Task: estimate the r2SCAN+rVV10 result for K2SeO3(0001) (P-3).
Answer: ionization potential (IP) 4.2 eV

Task: estimate the r2SCAN meta-GGA result for BaPr2PdO5(101) (P4/mbm) (remark: 4f levels left out).
Answer: ionization potential (IP) 4.0 eV

Task: estimate the r2SCAN meta-GGA result for BaSi3O4(10-10) (P-62c).
Answer: ionization potential (IP) 2.1 eV

Q: What does r2SCAN meta-GGA give for SrZnO2(101) (Pnma)?
A: The ionization potential (IP) is 4.3 eV.

Task: estimate the r2SCAN meta-GGA result for CaGd4O7(01-1) (P-1).
Answer: ionization potential (IP) 5.6 eV

Q: What does r2SCAN meta-GGA give for ZnHfN2(110) (Pna21)?
A: The ionization potential (IP) is 4.5 eV.

Q: What does r2SCAN+rVV10 give for the (13-3) surface of K2ThO3 (C2/c)?
A: The ionization potential (IP) is 3.5 eV.

Task: estimate the r2SCAN meta-GGA result for monoclinic Y2WO6(013).
Answer: ionization potential (IP) 6.6 eV

Q: What does r2SCAN+rVV10 give for Ga2SiS(110) (I-42d)?
A: The ionization potential (IP) is 5.3 eV.

Q: What does r2SCAN meta-GGA give for antiperovskite Sr3SnO(110) (Pm-3m)?
A: The ionization potential (IP) is 1.8 eV.

Task: estimate the r2SCAN+U+rVV10 result for Tl2BaO2(0001) (R-3m).
Answer: ionization potential (IP) 5.1 eV

Q: What does r2SCAN+rVV10 give for Sb2Te3(0001) (R-3m)?
A: The ionization potential (IP) is 4.9 eV.